Simulation summary

Q: What does r2SCAN give for WAlLuO6 in P312, no. 149?
A: The electronic contribution to the dielectric constant from r2SCAN is 4.25.

Task: estimate the r2SCAN result for Cu5LuS4 in P2/m, no. 10.
Answer: electronic contribution to the dielectric constant from r2SCAN 9.26

Q: What does r2SCAN give for NaYO2 in C2/c?
A: The electronic contribution to the dielectric constant from r2SCAN is 3.43.

Task: estimate the r2SCAN result for MgRaRb2Br6 in Fm-3m, no. 225.
Answer: electronic contribution to the dielectric constant from r2SCAN 2.74

Task: estimate the r2SCAN result for LiNa2PO4 in Pmn2_1, no. 31.
Answer: electronic contribution to the dielectric constant from r2SCAN 2.25

Q: What does r2SCAN give for PbICl in Pnma, no. 62?
A: The electronic contribution to the dielectric constant from r2SCAN is 6.65.

Q: What does r2SCAN give for HfTl2Cl6 in Fm-3m, no. 225?
A: The electronic contribution to the dielectric constant from r2SCAN is 3.69.

Q: What does r2SCAN give for ScPt2CsTe6 in P-31m, no. 162?
A: The electronic contribution to the dielectric constant from r2SCAN is 10.12.